rhombohedral La5 Mg1 (space group #155)
functional: anisotropic Eliashberg theory in PBEsol
superconducting temperature by anisotropic Eliashberg theory: 5.6 K